low-density amorphous InGaZnO₄ (4.75 g/cm³), O atom (bonded to 2 In and 1 Zn at 1.89 to 2.07 Å), defect-free, quenched sample 4
functional: DFT-r2SCAN
remark: such values missed their lab check; a learned potential made the glass
¹⁷O quadrupolar coupling constant C_Q: 5.07 MHz
asymmetry parameter η of the electric field gradient tensor: 0.39

amorphous In-Zn oxide (In:Zn = 1:3), O atom (bonded to 4 Zn at 1.94 to 2.17 Å), defect-free, quenched sample 3
functional: HSE06 on r²SCAN geometries
remark: such values missed their lab check; a learned potential made the glass
¹⁷O quadrupolar coupling constant C_Q: 2.65 MHz

amorphous In-Ga-Zn-O (In:Ga:Zn = 4:1:1), O atom (bonded to 4 In; 2.64 Å from the defect) at interstitial H (charge -1; as H on metal; nearest metals Zn at 1.7 Å, In at 2.3 Å, In at 2.4 Å, In at 2.5 Å and In at 3.0 Å)
functional: HSE06 on r²SCAN geometries
remark: such values missed their lab check; a learned potential made the glass; usually not the lowest form at this charge; includes a lasting rearrangement of the glass
¹⁷O quadrupolar coupling constant C_Q: -1.89 MHz